Simulation summary

* Pt/Ru(0001) with an interlayer of Rh: VASP (RPBE) center of the d band -2.22 eV, lowest ΔE for place exchange with the second layer 0.40 eV, vertical distance of OH above the scaling line 0.27 eV, ORR overpotential η$_{ORR}$ 0.385 V, overpotential η of hydrogen evolution 0.01 V